Computed values

With r2SCAN+rVV10, we obtain for Rb2K2CdAs2 (R-3m) a shear modulus of 6.7 GPa, a Young's modulus of 17.7 GPa, a Poisson ratio of 0.32, a density of 3.04 g/cm³, a hydrostatic bulk modulus of 16.1 GPa and a universal anisotropy index of 1.6.

Calculations on Ta2NiAl (P4mm) with DFT (r2SCAN) yield a shear modulus of 64.1 GPa, a Young's modulus of 173 GPa, a Poisson ratio of 0.35, a density of 12.3 g/cm³, a hydrostatic bulk modulus of 193 GPa and a universal anisotropy index of 1.2.